Computed values

WCrRuPt in No. 47 was studied in r2SCAN, where its interband ε2 (0.5 eV) equals 48, its interband ε2 (0.75 eV) equals 58, its interband ε2 (1 eV) equals 64, its interband ε2 (1.25 eV) equals 59, its interband ε2 (1.5 eV) equals 56 and its interband ε2 (2 eV) equals 37.